[scalar-relativistic ωB97M-V] neutral V atom interacting with a neutral Ta atom in vacuum, pair energy minus the sum of the isolated-atom energies, lowest state found (remark: not checked against measurements; lacks spin-orbit coupling, which matters here): interaction energy ΔE_int at 1.6 Å = 2.464 eV, interaction energy ΔE_int at 1.8 Å = -0.565 eV, interaction energy ΔE_int at 2 Å = -1.099 eV
[scalar-relativistic r2SCAN] neutral C atom interacting with a neutral Si atom in vacuum, pair energy minus the sum of the isolated-atom energies, lowest state found (remark: not checked against measurements): interaction energy ΔE_int at 1.3 Å = 0.559 eV, interaction energy ΔE_int at 1.4 Å = -1.942 eV, interaction energy ΔE_int at 1.5 Å = -3.541 eV
[scalar-relativistic r2SCAN] an isolated pair of neutral Lu and Os atoms, lowest electronic state found, relative to the separate atoms (remark: not checked against measurements; lacks spin-orbit coupling, which matters here): interaction energy ΔE_int at 1.8 Å = -0.094 eV, interaction energy ΔE_int at 2 Å = -3.125 eV
[scalar-relativistic ωB97M-V] neutral Cr atom interacting with a neutral Br atom in vacuum, pair energy minus the sum of the isolated-atom energies, lowest state found (remark: not checked against measurements): interaction energy ΔE_int at 0.25 Å = 8856.9 eV, interaction energy ΔE_int at 0.3 Å = 5798.0 eV, interaction energy ΔE_int at 0.35 Å = 4005.0 eV, interaction energy ΔE_int at 0.4 Å = 2721.3 eV, interaction energy ΔE_int at 0.45 Å = 1904.7 eV, interaction energy ΔE_int at 0.5 Å = 1378.4 eV
[scalar-relativistic Hartree-Fock] an isolated pair of neutral Sr and Ag atoms, lowest electronic state found, relative to the separate atoms (remark: not checked against measurements): interaction energy ΔE_int at 0.7 Å = 897.7 eV, interaction energy ΔE_int at 0.8 Å = 545.6 eV, interaction energy ΔE_int at 0.9 Å = 330.6 eV, interaction energy ΔE_int at 1 Å = 204.9 eV, interaction energy ΔE_int at 1.1 Å = 130.7 eV, interaction energy ΔE_int at 1.2 Å = 85.62 eV
[scalar-relativistic ωB97M-V] neutral F atom interacting with a neutral I atom in vacuum, pair energy minus the sum of the isolated-atom energies, lowest state found (remark: not checked against measurements): interaction energy ΔE_int at 0.5 Å = 936.0 eV, interaction energy ΔE_int at 0.6 Å = 533.0 eV, interaction energy ΔE_int at 0.7 Å = 324.6 eV, interaction energy ΔE_int at 0.8 Å = 204.0 eV, interaction energy ΔE_int at 0.9 Å = 126.0 eV, interaction energy ΔE_int at 1 Å = 75.24 eV
[scalar-relativistic PBE0] neutral C atom interacting with a neutral Cl atom in vacuum, pair energy minus the sum of the isolated-atom energies, lowest state found (remark: not checked against measurements): interaction energy ΔE_int at 0.1 Å = 7736.0 eV, interaction energy ΔE_int at 0.125 Å = 5443.9 eV, interaction energy ΔE_int at 0.15 Å = 4036.6 eV, interaction energy ΔE_int at 0.2 Å = 2447.6 eV, interaction energy ΔE_int at 0.25 Å = 1584.2 eV, interaction energy ΔE_int at 0.3 Å = 1061.5 eV
[scalar-relativistic MP2] neutral Nb atom interacting with a neutral Cs atom in vacuum, pair energy minus the sum of the isolated-atom energies, lowest state found (remark: not checked against measurements): interaction energy ΔE_int at 0.35 Å = 8599.0 eV, interaction energy ΔE_int at 0.4 Å = 5918.7 eV, interaction energy ΔE_int at 0.45 Å = 4263.1 eV, interaction energy ΔE_int at 0.5 Å = 3173.9 eV, interaction energy ΔE_int at 0.6 Å = 1825.9 eV, interaction energy ΔE_int at 0.7 Å = 1063.7 eV
[scalar-relativistic LDA] neutral Mn atom interacting with a neutral Tc atom in vacuum, pair energy minus the sum of the isolated-atom energies, lowest state found (remark: not checked against measurements): interaction energy ΔE_int at 0.6 Å = 966.7 eV, interaction energy ΔE_int at 0.7 Å = 522.1 eV, interaction energy ΔE_int at 0.8 Å = 286.9 eV, interaction energy ΔE_int at 0.9 Å = 162.6 eV, interaction energy ΔE_int at 1 Å = 93.08 eV, interaction energy ΔE_int at 1.1 Å = 52.31 eV
[scalar-relativistic MP2] an isolated pair of neutral Ne and Zr atoms, lowest electronic state found, relative to the separate atoms (remark: not checked against measurements): interaction energy ΔE_int at 1.5 Å = 8.708 eV, interaction energy ΔE_int at 1.6 Å = 5.872 eV, interaction energy ΔE_int at 1.8 Å = 2.586 eV, interaction energy ΔE_int at 2 Å = 1.290 eV, interaction energy ΔE_int at 2.2 Å = 0.744 eV, interaction energy ΔE_int at 2.4 Å = 0.477 eV
[scalar-relativistic PBE0] neutral O atom interacting with a neutral Cl atom in vacuum, pair energy minus the sum of the isolated-atom energies, lowest state found (remark: not checked against measurements): interaction energy ΔE_int at 1.4 Å = -2.358 eV
[scalar-relativistic CCSD(T)] neutral N atom interacting with a neutral Zr atom in vacuum, pair energy minus the sum of the isolated-atom energies, lowest state found (remark: not checked against measurements): interaction energy ΔE_int at 0.3 Å = 2316.8 eV, interaction energy ΔE_int at 0.35 Å = 1579.2 eV, interaction energy ΔE_int at 0.4 Å = 1110.8 eV, interaction energy ΔE_int at 0.45 Å = 805.1 eV, interaction energy ΔE_int at 0.5 Å = 598.8 eV, interaction energy ΔE_int at 0.6 Å = 346.9 eV
[scalar-relativistic Hartree-Fock] neutral Li atom interacting with a neutral F atom in vacuum, pair energy minus the sum of the isolated-atom energies, lowest state found (remark: not checked against measurements): interaction energy ΔE_int at 1.2 Å = -1.828 eV
[scalar-relativistic ωB97M-V] neutral S atom interacting with a neutral Te atom in vacuum, pair energy minus the sum of the isolated-atom energies, lowest state found (remark: not checked against measurements; the basis may hold a barely bound electron too tightly): interaction energy ΔE_int at 0.4 Å = 2798.3 eV
[scalar-relativistic PBE0] neutral Ar atom interacting with a neutral Tl atom in vacuum, pair energy minus the sum of the isolated-atom energies, lowest state found (remark: not checked against measurements; lacks spin-orbit coupling, which matters here): interaction energy ΔE_int at 1.6 Å = 18.53 eV, interaction energy ΔE_int at 1.8 Å = 9.251 eV, interaction energy ΔE_int at 2 Å = 4.671 eV, interaction energy ΔE_int at 2.2 Å = 2.358 eV, interaction energy ΔE_int at 2.4 Å = 1.175 eV, interaction energy ΔE_int at 2.6 Å = 0.570 eV
[scalar-relativistic ωB97M-V] neutral Cs atom interacting with a neutral Ir atom in vacuum, pair energy minus the sum of the isolated-atom energies, lowest state found (remark: not checked against measurements): interaction energy ΔE_int at 0.9 Å = 534.8 eV, interaction energy ΔE_int at 1 Å = 336.8 eV, interaction energy ΔE_int at 1.1 Å = 212.5 eV